rev-vdW-DF2 gives ScB3N4 in P-6m2 a mean atomic volume of 10.8 A^3/atom.
PBEsol predicts that SiGe in Pmma has an energy relative to the I212121 ordering of 1.565 meV atom⁻¹.